| formula | symmetry | case | method | theoretical band gap [eV] |
|---|---|---|---|---|
| ordered W0.625Mo0.375 | Im-3m, no. 229 | - | HSE | 0.0 |
| ordered Zr0.75Ti0.25S2 | R-3m, no. 166 | - | SCAN | 0.4 |
| PbCdSn2Te4 | P2/m, no. 10 | -0.8% [001] uniaxial strain | r²SCAN | 0.0 |
| ordered AlP0.8Sb0.2 | I-4, no. 82 | - | rev-vdW-DF2 | 1.4 |
| BeCuP | P6_3mc, no. 186 | - | HSE | 0.4 |
| MoWO3 | R3c, no. 161 | - | MS2 | 0.0 |
| LiLaTe2 | P3m1, no. 156 | lattice fixed to that of LiYTe2 | DD-r2SCANH | 2.0 |
| InGeSb | P2_13, no. 198 | - | WC | 0.0 |
| Sr4PbS5 | I4/mmm, no. 139 | lattice fixed to that of Sr4CaS5 | HSE | 1.9 |
| Zn3InAlS6 | R3m | - | HSE06+D3(BJ) | 0.9 |
| IrPtAg2Cu6 | Pm | - | HSE | 0.0 |
| LaNbGe | P4/nmm | - | HSE | 0.0 |